Computed values

Calculations on AgInTe2 (Pna21) with r2SCAN+rVV10 yield a Bader partial charge averaged over Ag sites of 0.15 e, a Bader partial charge averaged over In sites of 0.84 e and a Bader partial charge averaged over Te sites of -0.49 e.
With r²SCAN, we obtain for U₃BaK₄O₁₂ (Im3̄m) a Bader partial charge averaged over K sites of 0.87 e, a Bader partial charge averaged over Ba sites of 1.62 e, a Bader partial charge averaged over U sites of 2.99 e and a Bader partial charge averaged over O sites of -1.17 e.